Crystal & Space group & Case & Functional & Theoretical bandgap [eV] \\
\hline
monoclinic Bi$_2$SSe$_2$ & No. 12 & - & GW (G₀W₀@r²SCAN) & 0.91 \\
trigonal Sr$_3$Ga$_3$Ge$_2$TaO$_{14}$ & No. 150 & +3% biaxial strain in (0001), no Poisson relaxation & DD-r²SCANH & 6.65 \\
MgLa3Ru & Pm-3m & on the lattice of MgLa3Fe & r2SCAN meta-GGA & 0.00 \\
ZnSnSCl2 & Cmcm & +1.6% uniaxial strain along [001], other dimensions held & r²SCAN+rVV10 & 2.50 \\